First-principles data

| Compound | Symmetry | Case | Method | Computed electronic gap between occupied and empty levels [eV] |
|---|---|---|---|---|
| Pb5Sn3SSe7 | No. 6 | Al(Sn) defect (next to 2 S and 4 Se), 1/6 substitution | LDA | 0.000 |